| Compound | Symmetry | Theory | Calculated E$_g$ (with SOC) [eV] |
|---|---|---|---|
| Ni$_3$PtGa$_3$Al | R3 | r²SCAN | 0.00 |